Task: estimate the TASK result for Ge on Ga's site with added H near the interface of SiO2 on the polar faces of GaN (SiO2/GaN interface 1, gallium-polar (0001) orientation of the GaN, 3.2 Å into the GaN) (remark: one site in one model; the same calculation in HSE06 missed its lab check).
Answer: defect transition level (+2/+1) above EV of GaN 1.82 eV and defect transition level (+1/0) above EV of GaN 3.00 eV